Compound  Functional  Remark  D_0 [eV]
gas-phase dissociation RhMeCl2 → RhMeCl + Cl  ωB97M-V//ωB97X-D3(BJ)  not checked against measurements; a ground state's spin is unsure  2.86